DFT results

Formula, Space group, System, Functional, Remark, Spin density integrated over the atom's Voronoi cell [electrons]
4H-carborundum, -, "complex of F in an interstitial position and Si-site Mg, 4H polytype, charge 0, spin 1/2, on the quasi-cubic site of Si, about Cs symmetry, nucleus: F with 1 C at 1.44 Å and 1 Mg at 1.79 Å, part of the defect, 2.38 Å from the atom with the most spin", PBEsol on HSE06 geometries, -, 0.021
A-type lanthanum(III) oxide, -, "complex of O-site N and O-site F, charge -1, spin 1/2, on the O site with 6 La at a mean 2.73 Å and the O site with 4 La at a mean 2.39 Å, about Cs symmetry, nucleus: La with 6 O at 2.37 to 2.97 Å and 1 N at 2.40 Å, 3.82 Å from the atom with the most spin", DD-PBE0 on HSE06 geometries, this charge is never the stable one; the defect's images may have set the spin's place, 0.091
B4 zinc(II) oxide, -, "Zn-site Re, charge +3, spin 1, about C3v symmetry, nucleus: Re with 5 O at 1.86 to 2.10 Å, part of the defect and with the most spin", r2SCAN on HSE06 geometries, -, 1.426
zircon-type hafnium orthosilicate, -, "complex of O-site F and O-site F, charge +1, spin 1/2, about C2 symmetry, nucleus: O with 1 Si at 1.63 Å and 2 Hf at 2.19 to 2.24 Å, 1.63 Å from the atom with the most spin, mean of 2 alike", r2SCAN on HSE06 geometries, this charge is never the stable one, 0.039
HfO₂ (hafnium dioxide), #29, "complex of Hf-site Ta and Hf-site Sc, charge -1, spin 1/2, about C1 symmetry, nucleus: Ta with 7 O at 1.98 to 2.33 Å, part of the defect and with the most spin", r2SCAN on HSE06 geometries, the electron may be partly the host's own, 0.681
wurtzite aluminium nitride, -, "complex of Al-site Hf and Al-site Ga, charge 0, spin 1/2, about C1 symmetry, nucleus: Hf with 5 N at 2.02 to 2.94 Å, part of the defect and with the most spin", r2SCAN on HSE06 geometries, -, 0.313
monoclinic zirconium oxide, #14, "complex of H in an interstitial position and Zr-site Y, charge -1, spin 1/2, about C1 symmetry, nucleus: Zr with 7 O at 2.08 to 2.26 Å, 3.24 Å from the atom with the most spin", r2SCAN on HSE06 geometries, this charge is never the stable one, 0.153
tetragonal SrTiO3, I4/mcm, "W on Ti's site, charge +1, spin 1/2, about C1 symmetry, nucleus: W with 6 O at 1.88 to 1.97 Å, part of the defect and with the most spin", DD-PBE0 on HSE06 geometries, some of the distortion may be the host's own, 0.359